Computed values

CsRb<sub>2</sub>InBr<sub>2</sub>Cl<sub>2</sub> [P2/m]
functional: DFT (PBEsol)
remark: doubtful
hole mass (harmonic mean over directions): 1.898 m_e

Ca2OTe [P4/nmm]
functional: GLLB-SC
hole mass (harmonic mean over directions): 0.902 m_e

CsAlC2S5O [P1]
functional: r2SCAN meta-GGA
remark: doubtful
hole mass (harmonic mean over directions): 0.946 m_e

NaLiTiTeO<sub>6</sub> [R3]
functional: r2SCAN meta-GGA
hole mass (harmonic mean over directions): 3.749 m_e
highest zone-centre vibration of the computed cell: 709.9 cm⁻¹
energy of mixing from Na2TiTeO6 and Li2TiTeO6 in the R3 structure: 4.075 meV/atom

AlGa<sub>5</sub>N<sub>6</sub> [R3]
functional: DFT (PBEsol)
hole mass (harmonic mean over directions): 0.470 m_e
shear modulus (Hill average): 109.7 GPa
Young's modulus (Hill average): 276.3 GPa
elastic constant C11: 350.8 GPa
elastic constant C12: 129.1 GPa

ScInN<sub>2</sub> [P4/nmm]
functional: r2SCAN meta-GGA
hole mass (harmonic mean over directions): 0.508 m_e

Rb2Na2Mg3ZnAs4 [Fmm2]
functional: BLYP
remark: doubtful
hole mass (harmonic mean over directions): 0.564 m_e

Sr<sub>2</sub>OPo [P4/nmm]
functional: WC
hole mass (harmonic mean over directions): 0.527 m_e

RbKLiBi [P2<sub>1</sub>/m]
functional: r2SCAN meta-GGA
hole mass (harmonic mean over directions): 2.425 m_e
highest zone-centre vibration of the computed cell: 421.2 cm⁻¹
energy of mixing from Rb2LiBi and K2LiBi in the Cmcm structure: 0.296 meV/atom

CdMg<sub>4</sub>O<sub>5</sub> [I-4m2]
functional: HSE06 hybrid DFT
remark: doubtful
hole mass (harmonic mean over directions): 1.665 m_e

HfThSi<sub>2</sub>O<sub>8</sub> [I-4m2]
functional: r2SCAN meta-GGA
hole mass (harmonic mean over directions): 1.228 m_e
shear modulus (Hill average): 80.84 GPa
Young's modulus (Hill average): 213.9 GPa
highest zone-centre vibration of the computed cell: 1016 cm⁻¹
energy of mixing from ThSiO4 and HfSiO4 in the I41/amd structure: 73.04 meV/atom
Poisson's ratio (Hill average): 0.323

Mg<sub>2</sub>CdZn<sub>2</sub>O<sub>5</sub> [R3m]
functional: DFT (PBEsol)
hole mass (harmonic mean over directions): 1.026 m_e
shear modulus (Hill average): 35.54 GPa
Young's modulus (Hill average): 97.25 GPa
elastic constant C11: 172.3 GPa
elastic constant C12: 103.0 GPa